Computed values

Calculations on the reaction CH3OH* + F* → CH3O* + HF* on Mo(110) precovered with 10.7 F per nm² (cell cross-section 1.12 nm^2) with RPBE//rev-vdW-DF2 (remark: not checked against measurements; the layer rearranges into a lower form than its reference; the layer rearranges into a higher form than its reference, and a lower one may exist; an adsorbed state may be short-lived; the layer has a lower arrangement that the search missed) yield a reaction energy with each species adsorbed separately of -0.21 eV.
Calculations on the reaction O-H* + Ti(NMe2)4 → O-Ti(NMe2)3* + HNMe2 (Ti(NMe2)4 = tetrakis(dimethylamido)titanium) at a full inhibitor layer of acetic acid (bound by AcOH + OH* → C2H3O2* + H2O; 3.4 per nm²), less one molecule per cell, on OH-terminated amorphous SiO2 (4.1 OH nm⁻²) (simulation cell cross-section 1.45 nm²) with optB88-vdW//r2SCAN+rVV10 (remark: not checked against measurements; one patch of a glass that a learned potential made; the slab has a lower form) yield a reaction energy from the separated reactants to the adsorbed products of -1.96 eV.
With rev-vdW-DF2//r2SCAN+rVV10, we obtain for the reaction HfI4 → HfI3* + I* at a full inhibitor layer of aniline (bound by aniline → C6H6N* + ½ H2; 1.9 per nm²) on bare ruthenium(0001) (simulation cell cross-section 1.57 nm²) (remark: not checked against measurements; the inhibitors move aside, over an unknown barrier) a reaction energy from the separated reactants to the adsorbed products of -3.66 eV.